Simulation summary

At the GGA-PBEsol level, the (111) surface of Pd2P in Fm-3m (16.3 Å film) shows a calculated electronic band gap of 0.00 eV.